Calculated properties

According to LDA, Na₃IF₂ (No. 164) (remark: without LO-TO splitting) has a maximum zone-center phonon frequency (no LO-TO splitting) of 292 1/cm.

According to GFN1-xTB (tight binding), Zr₃S₂Se₄ (No. 146) (remark: doubtful: it relaxed to a cell whose proportions differ from the given one's by over 8%; without LO-TO splitting) has a maximum zone-center phonon frequency (no LO-TO splitting) of 259 1/cm.

According to PET-OMat-S (machine-learned potential), CaScAg₂Pb₂ (No. 164) (on the lattice of CaScCu2Pb2) (remark: without LO-TO splitting) has a maximum zone-center phonon frequency (no LO-TO splitting) of 217 1/cm.

According to r2SCAN, Sr₂MgSb₂ (No. 36) (-0.8% uniaxial strain along [001]) (remark: without LO-TO splitting) has a maximum zone-center phonon frequency (no LO-TO splitting) of 253 1/cm.

At the optPBE-vdW level, PdGeS₄ (No. 10) (remark: without LO-TO splitting) shows a maximum zone-center phonon frequency (no LO-TO splitting) of 341 1/cm.

According to r2SCAN, Ru₃AlNi₂ (No. 156) (remark: without LO-TO splitting) has a maximum zone-center phonon frequency (no LO-TO splitting) of 375 1/cm.

According to MACE-MPA-0 (machine-learned potential), Ba₂MgIn₃ (No. 8) (at 1.5 GPa) (remark: without LO-TO splitting) has a maximum zone-center phonon frequency (no LO-TO splitting) of 210 1/cm.

According to r²SCAN+D3(BJ), Hf₃S₅Se (No. 8) (remark: without LO-TO splitting) has a maximum zone-center phonon frequency (no LO-TO splitting) of 333 1/cm.

According to PBEsol, Cs₂AgAuTiS₄ (No. 21) (at 1.5 GPa) (remark: without LO-TO splitting) has a maximum zone-center phonon frequency (no LO-TO splitting) of 408 1/cm.

According to r²SCAN+rVV10, ottemannite Sn2S3 (Pnma) (-0.5% biaxial strain in the (001) plane) (remark: without LO-TO splitting) has a maximum zone-center phonon frequency (no LO-TO splitting) of 324 1/cm.

According to PBEsol, Rb2BaCd2O4 (C2/m) (on the lattice of Cs2BaCd2O4) (remark: without LO-TO splitting) has a maximum zone-center phonon frequency (no LO-TO splitting) of 471 1/cm.

According to r²SCAN+D3(BJ), ordered GeS₁.₅Te₀.₅ (No. 6) (remark: without LO-TO splitting) has a maximum zone-center phonon frequency (no LO-TO splitting) of 365 1/cm.